NaSrHgBi [#216]; HSE06; calculated direct gap E$_g$,dir: 0.597 eV
Lu$_2$ScInGaN$_5$ [#44]; r2SCAN; E$_{form}$: -1.2 eV per atom
YRhNiIn [#44]; PBEsol; electronic density of states near the Fermi level (within about 0.4 eV): 0.680 states/eV per atom; highest Γ-point phonon frequency of the simulation cell: 199.6 cm⁻¹
Hg$_4$PbSe$_4$Te [#44]; r2SCAN+rVV10; calculated energy band gap: 0.2 eV
Mn$_3$FeRu$_2$Ni$_3$Ga$_3$ [#44]; HSE06; net spin moment: 1.3 μB/atom
Sr$_4$Pd$_4$SbAs$_3$ [#44]; r2SCAN; E$_{form}$: -1.1 eV per atom
Ni$_2$CuSn [#119]; BEEF-vdW; E$_{form}$: -0.1 eV per atom
Hf2VAu [P4/mmm], on the lattice of Ti2VAu; LDA (VWN); electronic density of states near the Fermi level (within about 0.2 eV): 0.910 states/eV per atom; ⟨v$_F$⟩: 3.723 10⁵ m/s
BeCd$_2$ZnSe$_4$ [#160]; PET-OMAD-S (machine-learned potential); E$_{form}$: -0.6 eV per atom
tetragonal zircon bismuth vanadate [#141], +4.5% [001] uniaxial strain, lateral dimensions fixed; HSE06; calculated direct gap E$_g$,dir: 3.844 eV
Hg$_4$SeS$_2$Te [#6]; PBEsol; E$_{form}$: -0.2 eV per atom
Mg$_3$AlGaO$_6$ [#160]; PBEsol; mean atomic volume: 11 Å^3/atom
MgLa$_2$Ag [#225]; PET-OMat-S (machine-learned potential); softest optical mode frequency at q = 0 (negative if unstable): 61.15 cm⁻¹
TiRu$_2$RhAl$_2$ [#99]; PET-OMat-S (machine-learned potential); mean atomic volume: 14 Å^3/atom
B$_4$PAs$_2$Sb [#25]; GFN1-xTB (tight binding) (remark: without LO-TO splitting); highest-frequency Γ mode without LO–TO splitting: 735 cm⁻¹
MgNi$_2$Al [#123], +2.25% [110] uniaxial strain, lateral dimensions fixed; HSE06; calculated energy band gap: 0.0 eV
WV$_3$S$_6$Te$_2$ [#156]; PBEsol+SOC; net spin moment: 0.2 μB/atom
SnPbGe$_2$ [#26], biaxial ε$_∥$ = -1.6%, (001) plane; PBEsol (remark: without LO-TO splitting); highest-frequency Γ mode without LO–TO splitting: 228 cm⁻¹
Ga$_4$AlP$_5$ [#82]; PET-OMAD-S (machine-learned potential); softest optical mode frequency at q = 0 (negative if unstable): 105.6 cm⁻¹; directionally averaged lattice thermal conductivity κ$_L$ at room temperature: 47.32 W/m·K; phonon thermal conductivity κ$_{ph}$ in the plane normal to c at room temperature: 47.99 W/m·K; lattice thermal conductivity parallel to c (300 K): 45.98 W/m·K; average κ$_L$ at room temperature (isotopically pure): 48.86 W/m·K
InGa3PSb3 [Pmm2]; GW (G₀W₀@HSE06); calculated energy band gap: 0.7 eV
CaHOBr [P63mc], on the lattice of SrHOBr; HSE06; calculated direct gap E$_g$,dir: 5.316 eV
BaNiBiO$_6$ [#149], lattice fixed to that of BaPtBiO$_6$; HSE06 (remark: doubtful: the run may have ended in a false, metastable or unconverged electronic or spin state; without LO-TO splitting); highest-frequency Γ mode without LO–TO splitting: 737 cm⁻¹
Pt2AgB [P-3m1]; SevenNet-0 (machine-learned potential) (remark: without LO-TO splitting); highest-frequency Γ mode without LO–TO splitting: 419 cm⁻¹
FeSi-type RuGe, uniaxially strained by -0.5% along [110]; SevenNet-0 (machine-learned potential); mean atomic volume: 15 Å^3/atom